r2SCAN+rVV10 gives triclinic C28H30N4O2S2 in P-1, #2 a formation energy of -0.11 eV per atom.